First-principles data

AlGaInSb3 in Imm2 was studied in PET-OMat-S (machine-learned potential) (remark: without LO-TO splitting), where its highest-frequency Γ mode without LO–TO splitting equals 306 1/cm.
Within PBE+D3(BJ), HfPtS4 in P2/m (remark: without LO-TO splitting) is found to have a highest-frequency Γ mode without LO–TO splitting of 347 1/cm.
O6Pb2SnTa in P4/mmm was studied in MACE-MPA-0 (machine-learned potential) (remark: without LO-TO splitting), where its highest-frequency Γ mode without LO–TO splitting equals 546 1/cm.
Al2AsP in P3m1 (+1% isotropic strain within the (0001) plane) was studied in MACE-MPA-0 (machine-learned potential) (remark: without LO-TO splitting), where its highest-frequency Γ mode without LO–TO splitting equals 376 1/cm.
Within CHGNet 0.3.0+D3(BJ) (machine-learned potential), TlKMnF4 in I4mm (remark: without LO-TO splitting) is found to have a highest-frequency Γ mode without LO–TO splitting of 349 1/cm.
HgPbSTe in P4/mmm was studied in PET-OMAD-S (machine-learned potential) (remark: without LO-TO splitting), where its highest-frequency Γ mode without LO–TO splitting equals 122 1/cm.
MgO6Si2Zn in Cm was studied in rigid-ion Morse (force field) (remark: without LO-TO splitting), where its highest-frequency Γ mode without LO–TO splitting equals 926 1/cm.
Within EAM (force field), Co5Pd2 in C2/m (remark: without LO-TO splitting) is found to have a highest-frequency Γ mode without LO–TO splitting of 281 1/cm.
Cu3NaOS in R3m was studied in PBE (remark: without LO-TO splitting), where its highest-frequency Γ mode without LO–TO splitting equals 556 1/cm.
BrOSb in Pnma was studied in PBE+D3(BJ) (remark: without LO-TO splitting), where its highest-frequency Γ mode without LO–TO splitting equals 524 1/cm.
AgInPdRe in F-43m was studied in MACE-MPA-0 (machine-learned potential) (remark: without LO-TO splitting), where its highest-frequency Γ mode without LO–TO splitting equals 164 1/cm.
Mg6SSe4Te in P3m1 was studied in MACE-MPA-0 (machine-learned potential) (remark: without LO-TO splitting), where its highest-frequency Γ mode without LO–TO splitting equals 351 1/cm.
Cd4S5TeZn2 in P3m1 (pressurized to 0.5 GPa) was studied in Stillinger-Weber (force field) (remark: without LO-TO splitting), where its highest-frequency Γ mode without LO–TO splitting equals 441 1/cm.
Within LDA, N2SnZn in R3m (remark: without LO-TO splitting) is found to have a highest-frequency Γ mode without LO–TO splitting of 637 1/cm.
α-Ti in P63/mmc (+3.6% shear strain between [0001] and [1-100]) was studied in PET-MAD-S 1.6 (machine-learned potential) (remark: without LO-TO splitting), where its highest-frequency Γ mode without LO–TO splitting equals 193 1/cm.
Within PBE, AsBaIPb in Pmm2 (remark: without LO-TO splitting) is found to have a highest-frequency Γ mode without LO–TO splitting of 162 1/cm.